Calculated properties

When MgTaTi (P4/nmm) is calculated with MACE-MPA-0 (machine-learned potential), the C44 is 55.76 GPa, the Poisson's ratio νH in the Hill approximation is 0.330, the longitudinal sound speed in the polycrystalline material is 3.915 km/s, the transverse elastic wave velocity in the polycrystal is 1.974 km/s and the elastic Debye temperature θD is 244.5 K.
We ran r2SCAN+D3(BJ) on Nb₂PdS₄Se₂ (C2/m) (ε_[010] = +0.5%, uniaxial) and found that its unit-cell parameter a is 12.13 Å, its b lattice parameter is 3.317 Å, its cell parameter along the c axis is 9.945 Å, its density ρ is 5.287 g/cm^3, its mean nearest-neighbour (NN) spacing is 2.426 Å and its shortest Nb–neighbor distance in the first coordination shell is 2.478 Å.
When cubic Laves phase Co₂Yb (+3% (001) biaxial strain) is calculated with PBEsol (remark: doubtful; without LO-TO splitting), the ω_max(Γ) is 260 cm⁻¹.
We ran PBEsol on InRb₂S₄Sc (P2/m) and found that its computed direct gap Eg,dir is 1.635 eV.